{"compound": "MgTiZn", "space_group": "P4/nmm", "method": "PBEsol", "electronic density of states near the Fermi level (within about 0.2 eV) [states/eV per atom]": 0.673, "polycrystalline shear modulus in the Voigt-Reuss-Hill approximation [GPa]": 44.31, "Hill-averaged Young's modulus [GPa]": 109.7, "C11 [GPa]": 102.0, "C12 [GPa]": 54.21, "C13 [GPa]": 51.50}
{"compound": "Ir8Rh", "system": "(100) film, about 8 Å thick ({110} on the underlying cubic axes), with Au for the outermost Ir", "method": "HSE06", "electronic density of states near the Fermi level (within about 0.2 eV) [states/eV per atom]": 0.915}
{"compound": "Hf2ZrTiN2", "space_group": "Amm2", "method": "HSE06", "electronic density of states near the Fermi level (within about 0.2 eV) [states/eV per atom]": 0.331}
{"compound": "TiNi2Si6 (10-10) surface", "space_group": "P-3m1", "system": "slab thickness = 6.4 Å", "method": "vdW-DF", "electronic density of states near the Fermi level (within about 0.2 eV) [states/eV per atom]": 0.570}
{"compound": "GdFeO3-type YVO3 (100) surface", "system": "slab thickness = 11.2 Å", "method": "PBEsol", "electronic density of states near the Fermi level (within about 0.2 eV) [states/eV per atom]": 0.502, "spin polarisation of the electronic states near the Fermi level [%]": 99.98, "maximum atom-resolved spin moment [μB]": 1.521}
{"compound": "MgZr2In (100) surface", "space_group": "I4/mmm", "system": "slab thickness = 6.5 Å", "method": "r2SCAN+SOC", "electronic density of states near the Fermi level (within about 0.2 eV) [states/eV per atom]": 1.226}
{"compound": "LuAu4", "space_group": "I4/m", "system": "(100) surface, 9.9 Å film", "method": "BLYP", "electronic density of states near the Fermi level (within about 0.2 eV) [states/eV per atom]": 0.370}
{"compound": "TaWN", "space_group": "P4/nmm", "system": "(100) surface, 4.6 Å film", "method": "PBEsol", "electronic density of states near the Fermi level (within about 0.2 eV) [states/eV per atom]": 0.652}
{"compound": "YbCuBi", "space_group": "P63mc", "method": "r2SCAN", "remark": "doubtful", "electronic density of states near the Fermi level (within about 0.2 eV) [states/eV per atom]": 0.819}
{"compound": "SrPd2Sb2", "system": "thin (100)-oriented layer, ≈14 Å thick, Pd → Pt substitution at the outermost Pd sites", "method": "HISS", "electronic density of states near the Fermi level (within about 0.2 eV) [states/eV per atom]": 0.371}
{"compound": "NbAuAl", "space_group": "P-6m2", "method": "PBEsol", "electronic density of states near the Fermi level (within about 0.2 eV) [states/eV per atom]": 0.648, "mean Fermi speed [10⁵ m/s]": 2.839}
{"compound": "RhCu5Al6", "space_group": "Cmmm", "system": "(010) surface, 6.3 Å film", "method": "HISS", "remark": "doubtful", "electronic density of states near the Fermi level (within about 0.2 eV) [states/eV per atom]": 0.216}
{"compound": "Ta8Cr", "space_group": "I4/mmm", "method": "HISS", "electronic density of states near the Fermi level (within about 0.2 eV) [states/eV per atom]": 0.938}
{"compound": "Hf2O", "system": "thin (001)-oriented layer, ≈8 Å thick, Hf → Zr substitution at the outermost Hf sites", "method": "PBEsol", "electronic density of states near the Fermi level (within about 0.2 eV) [states/eV per atom]": 0.722}
{"compound": "NiCu5 (11-20) surface", "space_group": "P-3m1", "system": "slab thickness = 5.0 Å", "method": "r2SCAN+rVV10", "electronic density of states near the Fermi level (within about 0.2 eV) [states/eV per atom]": 0.457, "spin polarisation of the electronic states near the Fermi level [%]": -21.91, "maximum atom-resolved spin moment [μB]": 0.734}
{"compound": "B1 neptunium monotelluride (110) surface", "system": "slab thickness = 12.9 Å", "method": "r2SCAN", "remark": "doubtful", "electronic density of states near the Fermi level (within about 0.2 eV) [states/eV per atom]": 0.836, "spin polarisation of the electronic states near the Fermi level [%]": 48.41}
{"compound": "ordered Ta0.8Nb0.2C", "system": "thin (001)-oriented layer, ≈9 Å thick, Ta → V substitution at the outermost Ta sites", "method": "HISS", "electronic density of states near the Fermi level (within about 0.2 eV) [states/eV per atom]": 0.398}
{"compound": "LaFe", "space_group": "R-3m", "method": "HSE06", "electronic density of states near the Fermi level (within about 0.2 eV) [states/eV per atom]": 0.712, "spin polarisation of the electronic states near the Fermi level [%]": -11.36}
{"compound": "AgPSe (100) surface", "space_group": "Pnma", "system": "slab thickness = 6.1 Å", "method": "r2SCAN+SOC", "electronic density of states near the Fermi level (within about 0.2 eV) [states/eV per atom]": 0.162}
{"compound": "Co3Pt5", "space_group": "P4/mmm", "method": "PBEsol", "electronic density of states near the Fermi level (within about 0.2 eV) [states/eV per atom]": 0.976, "spin polarisation of the electronic states near the Fermi level [%]": -53.13, "polycrystalline shear modulus in the Voigt-Reuss-Hill approximation [GPa]": 118.3, "Hill-averaged Young's modulus [GPa]": 308.3, "C11 [GPa]": 480.5, "C12 [GPa]": 123.0}
{"compound": "Ta4W", "system": "thin (100)-oriented layer, ~7 Å thick ({210} of the parent cubic lattice), outermost Ta replaced by V", "method": "HSE06", "electronic density of states near the Fermi level (within about 0.2 eV) [states/eV per atom]": 0.783}
{"compound": "Nb2IrS6", "space_group": "C2/m", "system": "nanosheet, 2-layer-thick film", "method": "rev-vdW-DF2", "electronic density of states near the Fermi level (within about 0.2 eV) [states/eV per atom]": 0.162}
{"compound": "Cu3Sn", "space_group": "Pm-3m", "system": "(111) surface, 11.0 Å film", "method": "r2SCAN+SOC", "remark": "doubtful", "electronic density of states near the Fermi level (within about 0.2 eV) [states/eV per atom]": 0.324}
{"compound": "Ti4Ru5Ge (110) surface", "space_group": "P4/mmm", "system": "slab thickness = 8.6 Å", "method": "PBEsol", "remark": "doubtful", "electronic density of states near the Fermi level (within about 0.2 eV) [states/eV per atom]": 0.593}
{"compound": "CoCu2Al4", "space_group": "C2/m", "method": "LDA", "electronic density of states near the Fermi level (within about 0.2 eV) [states/eV per atom]": 0.514}
{"compound": "YTi2Rh2", "space_group": "I4/mmm", "system": "(100) surface, 8.4 Å film", "method": "TM", "electronic density of states near the Fermi level (within about 0.2 eV) [states/eV per atom]": 1.338}
{"compound": "Ti2V2C3", "space_group": "C2/m", "system": "(010) surface, 7.5 Å film", "method": "LDA", "electronic density of states near the Fermi level (within about 0.2 eV) [states/eV per atom]": 0.565}
{"compound": "SrY2Ni4Ga2", "space_group": "C2/m", "method": "HSE06", "electronic density of states near the Fermi level (within about 0.2 eV) [states/eV per atom]": 0.435}
{"compound": "LaRuIn4", "system": "thin (001)-oriented layer, slab thickness of about 15 Å, indexed in the ordered cell, In atoms nearest the surface replaced with Ga", "method": "optB88-vdW", "remark": "doubtful: the average over energy may be far from the value at the Fermi level itself, and can even change the other way", "electronic density of states near the Fermi level (within about 0.2 eV) [states/eV per atom]": 0.540}
{"compound": "Y3Cu4Zn2 (010) surface", "space_group": "C2/m", "system": "slab thickness = 6.4 Å", "method": "HSE06", "electronic density of states near the Fermi level (within about 0.2 eV) [states/eV per atom]": 0.476}
{"compound": "La3SnSb2 (010) surface", "space_group": "Immm", "system": "slab thickness = 9.7 Å", "method": "HSE12s", "electronic density of states near the Fermi level (within about 0.2 eV) [states/eV per atom]": 0.502}
{"compound": "ZrTiMo2C4 (010) surface", "space_group": "C2/m", "system": "slab thickness = 6.2 Å", "method": "r2SCAN", "electronic density of states near the Fermi level (within about 0.2 eV) [states/eV per atom]": 0.504}